Within r²SCAN, an O atom (bonded to 2 In and 1 Ga; to 3 In and 1 Ga without the defect; 1.90 Å from the defect) at an O vacancy (charge +2; the missing O was bonded to 2 In and 1 Ga; nearest metals In at 2.5 Å, In at 2.6 Å, Ga at 2.9 Å, Ga at 3.1 Å and In at 3.5 Å) in a-In-Ga-O (cation ratio In:Ga = 3:1) (remark: such values missed their lab check; a learned potential made the glass) is found to have a ¹⁷O NMR quadrupolar coupling parameter C_Q of 3.92 MHz and an asymmetry parameter of the nuclear quadrupole interaction of 0.44.
Within binary-encounter-Bethe (BEB) theory on Hartree-Fock orbitals with an ωB97M-V threshold, gaseous WOCl4(OMe2) (name: tetrachloro(dimethyl ether)oxotungsten) (remark: not checked against measurements; Hartree-Fock's electronic state may differ from DFT's) is found to have a total ionization cross section at an incident electron energy of 12 eV of 0.152 Å², a total ionization cross section at an incident electron energy of 15 eV of 1.86 Å², a total ionization cross section at an incident electron energy of 20 eV of 6.85 Å², a total ionization cross section at an incident electron energy of 30 eV of 14.6 Å², a total ionization cross section at an incident electron energy of 50 eV of 21.4 Å² and a total ionization cross section at an incident electron energy of 70 eV of 23.1 Å².
Within optB88-vdW//r2SCAN+rVV10, bis(ethylcyclopentadienyl)ruthenium adsorbed on a full inhibitor layer of diethyl disulfide (bound by Et2S2 → 2 C2H5S*; 2.5 per nm²) on clean (0001) facet of Ru (1.57 nm² of surface per supercell) (remark: not checked against measurements) is found to have a non-dissociative adsorption energy (negative if bound) of -0.73 eV.
SiMe3(OH) adsorbed on bare cubic TaN(100), distorted (molecular adsorption, coverage 0.65 nm⁻²) was studied in vdW-DF2 (remark: the thin slab distorts; the surface is metastable, as it has a lower form; at best metastable, as a reacted form is lower in r2SCAN+rVV10), where its shortest adsorbate–surface O–Ta distance equals 2.29 angstrom.
Within HSE06 + Boltzmann transport with a constant mean free path, orthorhombic La5Ni6In11 (space group #65) (crystal structure from r2SCAN, cell edges c, a, b in order of increasing length) (remark: not checked against measurements) is found to have an orbital MR (B ⊥ I, Bλ = 100 T nm, three-axis average) of 3.6 %, an orbital MR (B ⊥ I, Bλ = 1000 T nm, three-axis average) of 80 %, an orbital magnetoresistance with field parallel to current (average of three axes, B times mean free path = 100 T nm) of 1.5 % and an orbital magnetoresistance with field parallel to current (average of three axes, B times mean free path = 1000 T nm) of 28 %.
The band of the symmetric N-H stretch of hydrogen-bonded NH2 bonded to Si (6 modes per cell) on β-phase Si3N4 (10-10) surface with areal densities of 4.5 NH2/nm² and 4.5 NH/nm² (computational cell 1.3 nm² in area) was studied in rev-vdW-DF2 (remark: such values missed their lab check in r2SCAN+rVV10), where its intensity-weighted band centre (harmonic) equals 3301 cm-1.
monoclinic (P21/c) ZrO2 with Si on 6.25% of the cation sites and Ti on 6.25% of the cation sites (stress-free, one quasi-random Zr28Si2Ti2O64 cell) was studied in r2SCAN+rVV10 (remark: the monoclinic phase is strongly distorted), where its average Born effective charge of Si equals 4.07 e, its average Born effective charge of Zr equals 5.29 e, its average Born effective charge of Ti equals 5.23 e and its average Born effective charge of O equals -2.61 e.
An O atom (bonded to 2 In and 2 Zn; 3.62 Å from the defect) at interstitial H (charge -1; as a hydroxyl; nearest metals Zn at 2.4 Å, Zn at 2.6 Å, In at 2.8 Å, Zn at 3.2 Å and In at 3.3 Å) in InGaZnO4 (amorphous, low density, 5.53 g/cm³) was studied in HSE06 on r2SCAN geometries (remark: such values missed their lab check; a learned potential made the glass; metals trap two of the electrons, and in HSE06 such forms are almost never as stable as charge +1), where its ¹⁷O NMR quadrupolar coupling parameter C_Q equals 0.95 MHz.
Within r²SCAN, the carbon-boron pair (C_O–B_Si) in alpha-quartz SiO2 (space group #154) (q = +1) is found to have a Bader charge of one O atom 1.9 Å from the defect center of -1.30 e, a Bader charge of one O atom 2.0 Å from the defect center of -1.58 e, a Bader charge of one O atom 2.1 Å from the defect center of -1.58 e, a Bader charge of one Si atom 2.1 Å from the defect center of 3.13 e, a Bader charge of one O atom 2.7 Å from the defect center of -1.61 e and a Bader charge of one O atom 3.1 Å from the defect center of -1.60 e.
Within r2SCAN+rVV10, a ferroelectric Pca2_1 HfO2(001) film sandwiched between W-terminated WN(0001) electrodes under short-circuit conditions (film: 8 cation layers, single domain, electrodes: NiAs-type WN strained to film, interfaces: abrupt, polarization reference: cubic fluorite) (remark: not checked against measurements) is found to have an electrode ε2 (lower principal value, matched to film, tensile +) of 6.4 % and an algebraically larger principal strain of the electrode made commensurate with the film (compression negative) of 6.7 %.
the gas-phase dissociation SiH3(OCH2CF3) → SiH3 + OCH2CF3 was studied in r2SCAN-D4//ωB97X-D3(BJ) (remark: not checked against measurements), where its 0 K bond dissociation energy equals 4.40 eV.
Within r²SCAN, cubic CaF2 (space group #225) (CaF2 prototype, tensile axis ∥ [111], all other σij = 0) (remark: past the first instability in r2SCAN) is found to have a shortest Ca–F bond length at peak stress among bonds present in the unstrained crystal of 2.32 angstrom, a max. Ca-F interatomic distance at max. stress (zero-strain neighbor list) of 2.70 angstrom, a smallest fluorine–fluorine separation at maximum stress between atoms that were neighbours at zero strain of 2.79 angstrom and a d_max(F–F) at peak stress over the neighbour pairs of the undeformed lattice of 2.80 angstrom.
Within transition-state theory on HSE06-D3(BJ)//r2SCAN+rVV10, the reaction O-H* + MoCl5 → O-MoCl4* + HCl at a full inhibitor layer of bis(dimethylamino)dimethylsilane (bound by SiMe2(NMe2)2 + H* → SiC4H12N* + C2H7N; 2.0 per nm²) on non-crystalline TiO2 with 4.1 surface OH groups per square nanometer (1.46 nm² slab cell, gas phase at 10 Pa) (remark: not checked against measurements; its electronic state is in doubt; one patch of a glass that a learned potential made; with estimated vibrations) is found to have a log10 of the back-reaction rate constant in s⁻¹ at 400 °C of 7.7 and a log10 of the fraction of impinging molecules that react at 400 °C of -2.1.
Within ωB97M-V//ωB97X-D3(BJ), gaseous AlCl2(NCO) (name: dichloro(isocyanato)aluminium) is found to have an energy of the optimised cation relative to the vertically ionised molecule of -0.38 eV.
Within ωB97X-D3(BJ), the transition state of the gas-phase reaction Ru(EtCp)(dmpd) + C6H5OH → Ru(OC6H5)(dmpd) + EtCpH (singlet path; second reactant: a molecular model of a phenolic hydroxyl; surface modeled: an oxidised carbon mask, or a resist; EtCpH: 1-ethylcyclopentadiene, dmpd: 2,4-dimethylpentadienyl) is found to have a length of the forming H–C bond of 1.29 angstrom and a BO_Mayer(H–C) of the forming bond of 0.58.
ferroelectric t-PbTiO3(001) (P4mm) between (001)-oriented platinum plates with no voltage across them (17 cation planes thick, ending in TiO2, fcc Pt strained to fit the film, abrupt single-domain model, with Zr in place of all the outermost cations at its top interface, at the top electrode) was studied in r2SCAN+rVV10 (remark: this method missed its lab check; a band edge is near the Fermi level in r2SCAN+rVV10, so carriers may spill into the film; includes any change in the interface's bonding), where its change in the interfacial barrier EC − EF on ferroelectric switching (P away from minus toward the electrode) equals -1.31 eV, its switching-induced shift of the electron injection barrier, extrapolated to a thick film (P away from minus toward the electrode) equals -1.24 eV and its screening length λ_eff equals -0.060 angstrom.